Calculated properties

La2YMg [Pmmm] | GGA-PBEsol | V/N: 31.2 Å^3/atom
GeSi5 [I-4m2], uniaxial strain ε = -2% along [110] | HSE | computed bandgap energy: 0.85 eV
Au2SnGeAs2 [P1] | SevenNet-l3i5 (machine-learned potential) | V/N: 25.0 Å^3/atom
NiAl2 [I4/mcm] | r²SCAN | V/N: 13.6 Å^3/atom